a bilayer of SnSSe (S-Sn-Se from the bottom) on PtSe2 in AbC AcB stacking, sites lettered from the bottom, anions in capitals, strained to a common lattice | HSE06 on r²SCAN+rVV10 geometries (remark: not checked against measurements) | energy of the valence band top at the Gamma point measured from the vacuum level above -5.732 eV | layer-resolved VBM weight (layer 1, numbered bottom to top) 100 % | layer-resolved VBM weight (layer 2, numbered bottom to top) 0.00 % | CBM energy at the M point referenced to the top-surface vacuum level -4.871 eV | fraction of the CBM state localized on layer 1 from the bottom 2 % | fraction of the CBM state localized on layer 2 from the bottom 98 %
bilayer of GaSe-type Ga2SSe (Se-Ga-Ga-S from the bottom) on HfS2 in AbC BccB stacking, stacking listed bottom to top, anions in uppercase, layers strained to a common in-plane lattice constant | optB86b-vdW (remark: not checked against measurements) | E_VBM − E_vac (top side) -6.269 eV | E_C − E_vac,top -5.484 eV
bilayer of GaSe-type Ga2SeTe (Te-Ga-Ga-Se from the bottom) on ZrSe2 in AbC AbbA stacking, stacking listed bottom to top, anions in uppercase, layers strained to a common in-plane lattice constant | r²SCAN+rVV10 (remark: not checked against measurements; rough, as the gap is nearly or fully closed) | energy of the valence band top at the Gamma point measured from the vacuum level above -5.464 eV | layer-resolved VBM weight (layer 1, numbered bottom to top) 0.00 % | layer-resolved VBM weight (layer 2, numbered bottom to top) 100 % | CBM energy at the M point referenced to the top-surface vacuum level -5.333 eV | fraction of the CBM state localized on layer 1 from the bottom 99 % | fraction of the CBM state localized on layer 2 from the bottom 1 %
HfSSe on HfS₂ with the Se plane at the interface (Se-Hf-S upward), AbC AbC stacking, stacking listed bottom to top, anions in uppercase, layers strained to a common in-plane lattice constant | LDA (remark: not checked against measurements) | E_VBM − E_vac (top side) -5.744 eV | E_C − E_vac,top -5.411 eV
bilayer of ZrSSe (S-Zr-Se from the bottom) in AbC BcA stacking, anion positions in capital letters, lowest atomic plane first | r²SCAN+rVV10 (remark: not checked against measurements) | energy of the valence band top at the Gamma point measured from the vacuum level above -6.262 eV | layer-resolved VBM weight (layer 1, numbered bottom to top) 8 % | layer-resolved VBM weight (layer 2, numbered bottom to top) 92 % | CBM energy at the M point referenced to the top-surface vacuum level -5.367 eV | fraction of the CBM state localized on layer 1 from the bottom 70 % | fraction of the CBM state localized on layer 2 from the bottom 30 %
single layer SiGeS₂ of SnS type (upper: Si and S, lower: Ge and S), optimized after seeding polar displacements | HSE06 on r²SCAN+rVV10 geometries (remark: not checked against measurements; another form is lower than the polar one) | energy of the valence band top at the Gamma point measured from the vacuum level above -5.992 eV | E_CBM at wave vector 0.83 × ΓY w.r.t. the vacuum above the top surface -3.820 eV
parallel heterobilayer of MgCl₂ on GaS with AbbA BcA stacking, stacking listed bottom to top, anions in uppercase, layers strained to a common in-plane lattice constant | rev-vdW-DF2 (remark: not checked against measurements) | E_VBM − E_vac (top side) -6.294 eV | E_C − E_vac,top -3.901 eV
bilayer with ZrS₂ below and HfSSe above, AbC BaC stacking, HfSSe layered Se-Hf-S from the bottom, stacking listed bottom to top, anions in uppercase, layers strained to a common in-plane lattice constant | LDA (remark: not checked against measurements) | E_VBM − E_vac (top side) -5.794 eV | E_C − E_vac,top -5.581 eV
ZrSe₂-supported ZrSSe layer (S-Zr-Se bottom to top) in AbC BcA registry, stacking listed bottom to top, anions in uppercase, layers strained to a common in-plane lattice constant | optB86b-vdW (remark: not checked against measurements) | E_VBM − E_vac (top side) -5.715 eV | E_C − E_vac,top -5.502 eV
bilayer of GaSe-type GaInSe2 (Se-In-Ga-Se from the bottom) on ZrSe2 in AbC BccB stacking, stacking listed bottom to top, anions in uppercase, layers strained to a common in-plane lattice constant | r²SCAN+rVV10 (remark: not checked against measurements) | energy of the valence band top at the Gamma point measured from the vacuum level above -5.799 eV | layer-resolved VBM weight (layer 1, numbered bottom to top) 96 % | layer-resolved VBM weight (layer 2, numbered bottom to top) 4 % | CBM energy at the M point referenced to the top-surface vacuum level -4.850 eV | fraction of the CBM state localized on layer 1 from the bottom 99 % | fraction of the CBM state localized on layer 2 from the bottom 1 %
a bilayer of α-In2Se3-type In2Te3 (fourfold side down) in AbBcA BcCaB stacking, sites lettered from the bottom, anions in capitals | rev-vdW-DF2 with spin-orbit coupling (remark: not checked against measurements; rough, as the gap is nearly or fully closed; a layer's own planes slip at some shifts, so it may keep its form only by symmetry) | energy of the valence band top at the Gamma point measured from the vacuum level above -5.484 eV | layer-resolved VBM weight (layer 1, numbered bottom to top) 72 % | layer-resolved VBM weight (layer 2, numbered bottom to top) 28 % | CBM at Γ vs. vacuum (top surface) -5.468 eV | fraction of the CBM state localized on layer 1 from the bottom 0.00 % | fraction of the CBM state localized on layer 2 from the bottom 100 %
a bilayer of SnSSe (S-Sn-Se from the bottom) on ZrSe2 in AbC AcB stacking, sites lettered from the bottom, anions in capitals, strained to a common lattice | HSE06 on r²SCAN+rVV10 geometries (remark: not checked against measurements) | energy of the valence band top at the Gamma point measured from the vacuum level above -5.801 eV | layer-resolved VBM weight (layer 1, numbered bottom to top) 100 % | layer-resolved VBM weight (layer 2, numbered bottom to top) 0.00 % | CBM energy at the M point referenced to the top-surface vacuum level -4.923 eV | fraction of the CBM state localized on layer 1 from the bottom 1 % | fraction of the CBM state localized on layer 2 from the bottom 99 %
bilayer of boron phosphide on WSSe (Se-W-S from the bottom) in AbA Bc stacking, stacking listed bottom to top, anions in uppercase, layers strained to a common in-plane lattice constant | rev-vdW-DF2 with spin-orbit coupling (remark: not checked against measurements) | VBM at K relative to the vacuum level above -5.356 eV | layer-resolved VBM weight (layer 1, numbered bottom to top) 2 % | layer-resolved VBM weight (layer 2, numbered bottom to top) 98 % | K-point conduction-band minimum (CBM) measured from the upper-surface vacuum level -4.501 eV | fraction of the CBM state localized on layer 1 from the bottom 14 % | fraction of the CBM state localized on layer 2 from the bottom 86 %